1. GaAs:Pb (F-43m, [Pb] = 1.4×10²¹ cm⁻³, 6.25% of the Ga sublattice), periodic array of neutral dopants, at the undoped r2SCAN lattice, no spin-orbit coupling: HSE06 on r²SCAN geometries (remark: not checked against measurements; a negative gap means that bands overlap; its carriers are neither clearly free nor bound) computed gap between the doped cell's filled and empty bands (at the sampled k-points) -0.221 eV
2. SiGe (F-43m) with Mg on 3.12% of the Ge sites (7.3×10²⁰ cm⁻³), ordered alloy, periodic array of neutral dopants, at the undoped r2SCAN lattice, no spin-orbit coupling: HSE06 on r²SCAN geometries (remark: not checked against measurements; a negative gap means that bands overlap; its carriers are neither clearly free nor bound) computed gap between the doped cell's filled and empty bands (at the sampled k-points) -0.326 eV